{"formula": "Y2Ge3N4O3", "case": "(100) film, about 8 Å thick (on the ordered crystal's own axes), with Sb for the outermost N", "xc": "HSE03", "electron affinity [eV]": 3.8}
{"formula": "Au₂BrI", "case": "S atom occupying an I lattice site in a sheet, 1 of 9 replaced", "xc": "HISS", "remark": "doubtful", "electron affinity [eV]": 4.7}
{"formula": "GeBi₂S₄", "sg": "R3̄m", "case": "sheet, 1-layer-thick film", "xc": "r2SCAN+rVV10", "electron affinity [eV]": 5.1}
{"formula": "InGaBP3", "sg": "Cm", "case": "(010) surface, 7.3 Å film", "xc": "PBEsol", "electron affinity [eV]": 4.6}
{"formula": "KTcO₃(001)", "sg": "P2₁/m", "case": "thickness t = 13.0 Å", "xc": "BEEF-vdW", "electron affinity [eV]": 2.9}
{"formula": "Sr₂ZnPAs(100)", "sg": "P2₁/m", "case": "thickness t = 21.1 Å", "xc": "PBEsol", "electron affinity [eV]": 2.6}
{"formula": "cadmium dibromide (CdBr₂)", "case": "Tl atom occupying a Cd lattice site in a sheet, 1 of 12 replaced", "xc": "LDA", "electron affinity [eV]": 6.2}
{"formula": "IrPS₃Se", "sg": "C2/m", "case": "sheet, 1-layer-thick film", "xc": "HSE06+D3", "electron affinity [eV]": 3.8}
{"formula": "bismuth trioxide (Bi₂O₃)", "sg": "Pbcn", "case": "(010) face, thickness t = 5.2 Å", "xc": "r2SCAN", "electron affinity [eV]": 1.9}
{"formula": "plumbic oxide (PbO₂)", "sg": "Pnnm", "case": "(100) face, thickness t = 12.5 Å", "xc": "rev-vdW-DF2", "electron affinity [eV]": 7.6}
{"formula": "Bi2O2Se", "sg": "C2/c", "case": "(100) surface, 16.5 Å film", "xc": "HSE06", "electron affinity [eV]": 2.7}
{"formula": "Na5Cl4Br", "sg": "C2/m", "case": "(110) surface, 11.4 Å film", "xc": "r2SCAN", "electron affinity [eV]": 1.6}